Simulation summary

harmonic transition-state theory on optB88-vdW//rev-vdW-DF2 run on elementary step CH₃N(CH)CH₂* → CH₃NCH₂* + CH* on RhAl(110) with mixed Al/Rh termination (remark: the same calculation in rev-vdW-DF2 missed its lab check on barriers) finished: log10(k_f/s⁻¹) at 200 °C = -0.5, log10(k_f/s⁻¹) at 300 °C = 1.8, log10(k_f/s⁻¹) at 400 °C = 3.4, lg(k_rev/s⁻¹) at 300 °C, site-normalised, unit coverages = 4.7